Calculated properties

G0W0@ωB97X-D3(BJ)//ωB97X-D3(BJ) predicts that gaseous GaMe2(CH2Ph) (name: (benzyl)dimethylgallium) (remark: not checked against measurements) has an ionisation energy of occupied level 14, counted from the highest, degenerate levels grouped of 16.9 eV, an ionisation energy of occupied level 15, counted from the highest, degenerate levels grouped of 18.8 eV, an ionisation energy of occupied level 16, counted from the highest, degenerate levels grouped of 19.6 eV, an ionisation energy of occupied level 17, counted from the highest, degenerate levels grouped of 21.6 eV, an ionisation energy of occupied level 18, counted from the highest, degenerate levels grouped of 23.4 eV and an ionisation energy of occupied level 19, counted from the highest, degenerate levels grouped of 24.2 eV.